Calculations on a single Mg adatom on Si(100)-(2×1), with one OH and one H on each dimer, and every OH on the same side of the row with r2SCAN+rVV10 (remark: the adatom is only metastable, as it can react with the surface; may depend on the cell and k-mesh) yield a distance to the nearest O atom (at its lowest site) of 2.04 Å, a height above the clean surface's outermost atom (at its lowest site) of -0.75 Å and a magnitude of its Hirshfeld spin moment (at its lowest site) of 0.51 μB.

With r2SCAN+rVV10, we obtain for a single Pd adatom on bare α-Al2O3(0001) a distance to the nearest O atom (at its lowest site) of 2.12 Å, a height above the clean surface's outermost atom (at its lowest site) of 1.92 Å, a Bader charge (at its lowest site) of -0.10 e and a magnitude of its Hirshfeld spin moment (at its lowest site) of 0.00 μB.